First-principles data

We ran r2SCAN on an O atom (bonded to 4 In; 3.38 Å from the defect) at interstitial H (charge +1; as a hydroxyl; nearest metals In at 2.5 Å, In at 2.6 Å, In at 2.7 Å, In at 2.9 Å and In at 3.1 Å) in amorphous In-Ga-Zn oxide (In:Ga:Zn = 10:1:1) (remark: such values missed their lab check; a learned potential made the glass; includes a lasting rearrangement of the glass) and found that its C_Q (e²qQ/h) of ¹⁷O is 0.95 MHz and its quadrupole asymmetry parameter η is 0.61.